First-principles data

## WCo4Al (space group P-3m1)
EAM (force field) results
elastic constant C44: 43.32 GPa
Hill-averaged Poisson ratio: 0.342
longitudinal acoustic velocity (polycrystalline average): 5.053 km/s
polycrystalline transverse sound velocity: 2.478 km/s
Debye temperature from elastic constants: 351.4 K